Simulation summary

At the transition-state theory on r²SCAN+rVV10 with PBEsol's prefactor level, an isolated Au adatom at the B-type step (triangular microfacet) on Rh(111) (remark: this method missed its lab check on barriers; the slab's magnetism may be an artefact) shows a rate per path of hopping along the step's foot (25 °C) of 960 s⁻¹, a rate per path of hopping along the step's foot (100 °C) of 69000 s⁻¹, a rate per path of hopping along the step's foot (250 °C) of 8.9e+06 s⁻¹ and a rate per path of hopping along the step's foot (400 °C) of 1.3e+08 s⁻¹.
According to transition-state theory on r²SCAN+rVV10, an isolated Nb adatom at the A step of stepped Ir(111) (square microfacet) (remark: this method missed its lab check on barriers) has a rate per path of hopping along the step's foot (25 °C) of 0.00038 s⁻¹, a rate per path of hopping along the step's foot (100 °C) of 0.64 s⁻¹, a rate per path of hopping along the step's foot (250 °C) of 3000 s⁻¹ and a rate per path of hopping along the step's foot (400 °C) of 330000 s⁻¹.
According to transition-state theory on RPBE, a single Ni adatom at a B step (with a triangular microfacet) of Co(0001) (remark: the same calculation in r2SCAN+rVV10 missed its lab check on barriers) has a rate per path of hopping along the step's foot (25 °C) of 9.3e+06 s⁻¹, a rate per path of hopping along the step's foot (100 °C) of 1.1e+08 s⁻¹, a rate per path of hopping along the step's foot (250 °C) of 1.8e+09 s⁻¹ and a rate per path of hopping along the step's foot (400 °C) of 8.5e+09 s⁻¹.
At the transition-state theory on r²SCAN+rVV10 with PBEsol's prefactor level, an isolated Sn adatom at the B-type step (triangular microfacet) on Hf(0001) (remark: this method missed its lab check on barriers; the slab's magnetism may be an artefact) shows a rate per path of hopping along the step's foot (25 °C) of 430000 s⁻¹, a rate per path of hopping along the step's foot (100 °C) of 9e+06 s⁻¹, a rate per path of hopping along the step's foot (250 °C) of 2.9e+08 s⁻¹ and a rate per path of hopping along the step's foot (400 °C) of 2e+09 s⁻¹.
At the transition-state theory on PBEsol level, an isolated Pt adatom at the A step of stepped Zn(0001) (square microfacet) (remark: the same calculation in r2SCAN+rVV10 missed its lab check on barriers; the adatom is metastable, as it's lower once it enters or rearranges the surface; probably depends on the cell's size; the prefactor is assumed, and may be tenfold off; only a scale, as the barrier is under 3 kT) shows a rate per path of hopping along the step's foot (400 °C) of 1e+12 s⁻¹.
According to transition-state theory on r²SCAN+rVV10, an isolated Co adatom at the B-type step (triangular microfacet) on Ag(111) (remark: this method missed its lab check on barriers) has a rate per path of hopping along the step's foot (25 °C) of 3.5e+06 s⁻¹, a rate per path of hopping along the step's foot (100 °C) of 5.1e+07 s⁻¹, a rate per path of hopping along the step's foot (250 °C) of 1.1e+09 s⁻¹ and a rate per path of hopping along the step's foot (400 °C) of 6.1e+09 s⁻¹.
At the transition-state theory on RPBE with PBEsol's prefactor level, a single Ir adatom at a B step (with a triangular microfacet) of Pt(111) (remark: the same calculation in r2SCAN+rVV10 missed its lab check on barriers; functionals disagree on its spin) shows a rate per path of hopping along the step's foot (25 °C) of 6.6 s⁻¹, a rate per path of hopping along the step's foot (100 °C) of 1300 s⁻¹, a rate per path of hopping along the step's foot (250 °C) of 530000 s⁻¹ and a rate per path of hopping along the step's foot (400 °C) of 1.5e+07 s⁻¹.
According to transition-state theory on r²SCAN+rVV10 with RPBE's prefactor, Fe/Ni(100), single adatom at a close-packed step (remark: this method missed its lab check on barriers) has a rate per path of hopping along the step's foot (25 °C) of 51000 s⁻¹, a rate per path of hopping along the step's foot (100 °C) of 2e+06 s⁻¹, a rate per path of hopping along the step's foot (250 °C) of 1.3e+08 s⁻¹ and a rate per path of hopping along the step's foot (400 °C) of 1.3e+09 s⁻¹.
According to transition-state theory on r²SCAN+rVV10 with PBEsol's prefactor, Pd/Nb(110), single adatom at a close-packed step (remark: this method missed its lab check on barriers; the program warned about an electronic state; the slab's magnetism may be an artefact) has a rate per path of hopping along the step's foot (25 °C) of 59000 s⁻¹, a rate per path of hopping along the step's foot (100 °C) of 1.9e+06 s⁻¹, a rate per path of hopping along the step's foot (250 °C) of 1e+08 s⁻¹ and a rate per path of hopping along the step's foot (400 °C) of 9.5e+08 s⁻¹.
According to transition-state theory on r²SCAN+rVV10, Ru/Au(100), single adatom at a close-packed step (remark: this method missed its lab check on barriers; the adatom is metastable, as it's lower once it enters or rearranges the surface) has a rate per path of hopping along the step's foot (25 °C) of 1300 s⁻¹, a rate per path of hopping along the step's foot (100 °C) of 100000 s⁻¹, a rate per path of hopping along the step's foot (250 °C) of 1.6e+07 s⁻¹ and a rate per path of hopping along the step's foot (400 °C) of 2.6e+08 s⁻¹.
According to transition-state theory on RPBE with r²SCAN+rVV10's prefactor, an isolated Ir adatom at the B-type step (triangular microfacet) on Os(0001) (remark: the same calculation in r2SCAN+rVV10 missed its lab check on barriers) has a rate per path of hopping along the step's foot (25 °C) of 0.048 s⁻¹, a rate per path of hopping along the step's foot (100 °C) of 21 s⁻¹, a rate per path of hopping along the step's foot (250 °C) of 22000 s⁻¹ and a rate per path of hopping along the step's foot (400 °C) of 1e+06 s⁻¹.
At the transition-state theory on RPBE with PBEsol's prefactor level, Nb/Ta(110), single adatom at a close-packed step (remark: the same calculation in r2SCAN+rVV10 missed its lab check on barriers) shows a rate per path of hopping along the step's foot (25 °C) of 37000 s⁻¹, a rate per path of hopping along the step's foot (100 °C) of 1.4e+06 s⁻¹, a rate per path of hopping along the step's foot (250 °C) of 8.5e+07 s⁻¹ and a rate per path of hopping along the step's foot (400 °C) of 8.4e+08 s⁻¹.